First-principles data

[HSE06 on r2SCAN+rVV10 geometries] polar orthorhombic (Pca21) ZrO2 with Sc on 6.25% of the cation sites and compensating vacancies on 1.56% of the O sites, (001) film at +1% biaxial strain, one quasi-random Zr30Sc2O63 cell, lowest unconstrained path found for polarization reversal in 32 formula units (remark: not checked against measurements; the path passes a structure below both polar states): switching barrier Eb = 15.1 meV per formula unit
[scalar-relativistic CCSD(T)] isolated system of one neutral cobalt atom and one neutral osmium atom, lowest electronic state found, relative to the separate atoms (remark: not checked against measurements; lacks spin-orbit coupling, which matters here; less sure, as one determinant describes the pair poorly): interatomic potential at 1.6 Å = 4.673 eV, interatomic potential at 1.8 Å = -0.076 eV, interatomic potential at 2 Å = -1.545 eV
[HSE06-D3(BJ)//r2SCAN+rVV10] fluorinated alpha-Al₂O₃(0001), 10.2 F/nm², reaction Al* + 3 F* + 3 SiH4(g) → Al vacancy + AlH3(g) + 3 SiH3F(g) at a top Al atom (originally bonded to 3 F and 3 O), in a rebuilt form of the surface, 1.37 nm² cell (remark: r2SCAN+rVV10 missed its lab check on which materials etch; the starting site has a lower form; the surface has many rebuilt forms, and lower ones may exist): overall reaction energy per atom removed = 6.35 eV
[r2SCAN+rVV10] BuOH adsorbed on amorphous SiO2 with 2.1 OSiMe3 and 2.1 OH per nm², coverage 0.69 per nm², intact (remark: distant slab atoms move, so it may depend on the cell's size; one small patch, and a learned potential made the glass; the surface is metastable, as it has a lower form): deformation energy of the surface = 0.19 eV, adsorbate distortion energy = 0.03 eV, interaction energy between the distorted adsorbate and distorted surface = -1.15 eV, change in nonlocal dispersion energy on adsorption = -0.36 eV
[TASK on r2SCAN geometries] Si (Fd-3m) with Ga on 0.463% of the Si sites (2.3×10²⁰ cm⁻³), periodic array of neutral dopants, at the undoped r2SCAN lattice, no spin-orbit coupling (remark: not checked against measurements): p/NA = 1
[ωB97M-V//ωB97X-D3(BJ)] gaseous Ge(SiH3), name: (silyl)germanium: cation relaxation energy (E_relaxed − E_neutral geometry) = -0.12 eV, ΔE for anion relaxation from the neutral equilibrium structure = -0.12 eV
[scalar-relativistic LDA] isolated system of one neutral boron atom and one neutral oxygen atom, lowest electronic state found, head-on collision, by centre-of-mass energy (remark: not checked against measurements): minimum internuclear distance at a collision energy of 1000 eV = 0.1991 Å, minimum internuclear distance at a collision energy of 3000 eV = 0.1052 Å
[ωB97X-D3(BJ)] the product complex of the gas-phase ligand exchange Cu(acac)2 + AlH(CH3)2 → CuH(acac) + Al(acac)(CH3)2, doublet; acac: acetylacetonate: entropy relative to the separated reactants at 298 K and 1 bar = -185.8 J/(mol K), length of the additional O-Al bond between the two reactants = 2.10 Å, MBO of the extra O–Al bond between the two reactants = 0.29, net charge of the first reactant fragment from Hirshfeld population analysis = 0.28 e, integrated spin density on the atoms of reactant 1 = 0.81
[ωB97M-V/SMD//B3LYP-D4 with 12 explicit outer waters] [MoCl₂(OH)₄]²⁻(aq), octahedral, triplet: net intrinsic atomic orbital charge of the outer-sphere water molecules = -0.53 e
[HSE06 (relaxed in HSE06)] substitutional F at the O site in amorphous InGaZnO₄, at an O site originally bonded to Ga at 1.84 Å, Ga at 1.88 Å, Zn at 2.03 Å, Fermi level at the conduction band minimum, against ½F2 and ½O2 (remark: a learned potential made the glass; not checked against measurements; one site in one model; includes a lasting rearrangement of the glass): formation energy at charge -1 = 1.66 eV
[PBE0-D3(BJ)//ωB97X-D3(BJ)] reactant complex of the gas-phase ligand exchange Pt(acac)2 + BH3 → PtH(acac) + BH2OC(CH3)(CHC(CH3)(O)), singlet; acac: acetylacetonate (remark: not checked against measurements): 298 K enthalpy referenced to the isolated reactants = -67.5 kJ mol⁻¹
[transition-state theory on rev-vdW-DF2//r2SCAN+rVV10] amorphous Si3N4 with 4.3 NH2 and 4.3 NH per nm², reaction N-H* + SiH3Cl → N-SiH3* + HCl, 1.16 nm² cell, gas at 10 Pa (remark: not checked against measurements; its edge-sharing tetrahedra may be unusually reactive; one patch of a glass that a learned potential made; the adsorbed by-product has given its proton to another atom; the slab has a lower form): Arrhenius activation energy for desorption of the gaseous product at 250 °C = 0.92 eV, log10 of the desorption rate constant of the gaseous product in s⁻¹ at 250 °C = 7.5